formula; space group; system; functional; remark; substitutional energy [eV]
Al₃AsSb₂; P3m1; substitutional germanium impurity at the aluminum site (next to 1 As and 3 Sb), 1 in 12; PBE+D3; doubtful: it includes the strain energy of another functional's geometry; 1.08
MgSe₂Zn; R3m; substitutional silver impurity at the zinc site, 1 in 7; DFT-r2SCAN; -; 2.30
SSeZr; P6̄m2; substitutional iodine impurity at the selenium site, 1 in 8; PBE+D3(BJ); -; -0.41
hexagonal Na₃P; -; substitutional germanium impurity at the phosphorus site, 1 in 6; DFT-PBEsol; -; 1.75
C₂MoSi; P6₃mc; substitutional arsenic impurity at the carbon site (next to 3 Mo and 1 Si), 1 in 16; PET-OMat-S (machine-learned potential); -; -0.12
ZrVC2; P4/mmm; P substituting for C (next to 4 V and 2 Zr), 1 in 16; DFT (LDA); -; -0.26
C₂Mg₂O₃Se₃; C2; substitutional nitrogen impurity at the oxygen site (3-fold site), 1 in 9; DFT (LDA); doubtful: it includes the strain energy of another functional's geometry; 3.21
LiZnSb; Cmc21; Ga substituting for Zn, 1 in 8; DFT-PBEsol; -; 0.69
GaIn₅N₆; P31m; substitutional zinc impurity at the indium site (site 2 of 2), 1 in 15; DFT-r2SCAN; -; 1.62
NbS₄W; P6̄m2; substitutional antimony impurity at the niobium site, 1 in 4; PET-OMat-S (machine-learned potential); doubtful: it includes the strain energy of another functional's geometry; 4.85
GeO₄Sn; Cmmm; substitutional bismuth impurity at the germanium site, 1 in 4; PET-OMat-S (machine-learned potential); -; 2.59
NiAs-type AuSn; -; substitutional antimony impurity at the tin site, 1 in 16; BLYP; doubtful: it includes the strain energy of another functional's geometry; 0.11